titanium(IV) selenide, (001)-oriented slab, about 8 Å thick by WC → work function 5.38 eV
CaH2PbO2Br2 in Cm, S replacing O (S(O)) (3-fold site), 1 in 8 by r²SCAN → substitution energy 2.98 eV
Ti4ZnN2 in Cmcm, neutral Ti vacancy (3-fold site), 42-atom cell by GGA-PBEsol → density of states within about 0.4 eV of the Fermi level 0.511 states/eV per atom
ZrScTe in P4/nmm, W replacing Sc (W(Sc)), 1 in 8 by optB88-vdW → density of states within about 0.4 eV of the Fermi level 0.764 states/eV per atom
cadmium hexafluorozirconate in Fm-3m, (001) surface, 4.2 Å film by HSEsol → calculated smallest direct gap 6.558 eV
Sn2SrCs2S4 in C2/m, (110) surface, 7.9 Å film by r²SCAN → electron affinity 2.47 eV
Sn3TaS8 in P-3m1, Se replacing S (Se(S)) (site 4 of 4), 1 in 24 by r2SCAN+D3(BJ) → lattice constant a 3.594 Å, lattice constant c 23.83 Å, mean distance from the doped site to its 3 nearest neighbours 2.658 Å, change in volume per atom 0.650 %
In2AuPd2 in P4/mbm, (100) surface, 11.1 Å film by v2-sregTM → work function 4.33 eV
ScCu5Ga7 in C2, neutral Ga vacancy (next to 6 Cu, 7 Ga and 1 Sc), 26-atom cell by HSE → density of states within about 0.4 eV of the Fermi level 0.239 states/eV per atom
Bi2Cu2O2SSe in P4mm, isolated sheet, 1 layer by r2SCAN+rVV10 → cleavage energy 2.03 J/m²
Co3MoSi5 in P3m1 by GGA-PBEsol → density of states within about 0.2 eV of the Fermi level 0.229 states/eV per atom, shear modulus (Hill average) 90.36 GPa, Young's modulus (Hill average) 235.7 GPa, elastic constant C11 329.8 GPa, elastic constant C12 144.6 GPa, elastic constant C13 131.7 GPa
Al6Ru in Cmcm, Ge replacing Ru (Ge(Ru)), 1 in 4 by SOGGA11 (remark: doubtful: it includes the strain energy of another functional's geometry) → substitution energy 3.70 eV
TaZr2TiSe8 in P2/m by rVV10 → density of states within about 0.4 eV of the Fermi level 0.411 states/eV per atom, shear modulus (Hill average) 24.31 GPa, Young's modulus (Hill average) 59.98 GPa, highest zone-centre vibration of the computed cell 265.3 cm⁻¹, Poisson's ratio (Hill average) 0.234
Sn2Se3 in P-3m1 by PET-OMat-S (machine-learned potential) (remark: doubtful: it includes the strain energy of another functional's geometry) → formation energy -0.36 eV per atom
Ni2RhRu in I-4m2 by GGA-PBEsol (remark: without LO-TO splitting) → highest zone-center phonon frequency 268 cm⁻¹
Cu4NiPd, (110)-oriented slab, about 9 Å thick, with Au for the outermost Cu by HSE → work function 5.14 eV